formula	system	theory	remark	total electron ionization (EI) cross-section maximum [Å²]	energy of the electron-impact ionisation cross-section maximum [eV]
gaseous VO2Cl	name: chlorodioxovanadium	binary-encounter-Bethe (BEB) theory on Hartree-Fock orbitals with an ωB97M-V threshold	not checked against measurements; its ionization threshold is unsure; Hartree-Fock's electronic state may differ from DFT's	8.30	89
gaseous W(NH2)3	name: triamidotungsten	binary-encounter-Bethe (BEB) theory on Hartree-Fock orbitals with an ωB97M-V threshold	not checked against measurements; Hartree-Fock's electronic state may differ from DFT's	13.6	74